hexagonal KTa3SnSb4 (space group P6/mmm, hexagonal) by r²SCAN+rVV10 -> total magnetic moment per atom 0.00 μB/atom